{"formula": "gas-phase dissociative ionization e⁻ + Ta(NEt)I3 → TaI3 + NEt⁺ (rearranged) + 2 e⁻", "xc": "ωB97M-V//ωB97X-D3(BJ)", "remark": "not checked against measurements; a ground state's spin is unsure", "thermochemical onset at 0 K [eV]": 13.04}